Computed values

Q: What does PET-MAD-S 1.6 (machine-learned potential) give for a NbW<sub>4</sub>Mo<sub>5</sub>(110) slab (space group P4/mmm) (8.9 Å thin film)?
A: The surface energy is 3.12 J/m².

Task: estimate the GGA-PBEsol result for HfU<sub>3</sub>N<sub>4</sub> (space group Pm-3m).
Answer: density of states within about 0.4 eV of the Fermi level 1.332 states/eV per atom, spin polarisation near the Fermi level 35.23 %, shear modulus (Hill average) 110.5 GPa, Young's modulus (Hill average) 289.6 GPa, highest zone-centre vibration of the computed cell 453.8 cm⁻¹ and largest spin moment on one atom 0.701 μB